DFT results

Formula & Space group & Case & Functional & Remark & Result \\
\hline
A15 Nb3Ga & Pm-3n & - & r²SCAN & - & heat of formation -0.24 eV/atom \\
Cu3Au-type Ir$_{3}$Ti & - & Ag on the Ir site (Ag$_{Ir}$), 1 out of 24 & BEEF-vdW & doubtful: it includes the strain energy of another functional's geometry & substitution energy 1.67 eV \\